## Sc3Cu2Zn (P-3m1), neutral O interstitial, 36-atom cell, from the pure elements
DFT-HSE06 results
remark: doubtful: it includes the strain energy of another functional's geometry
ΔE$_{f}$: -4.03 eV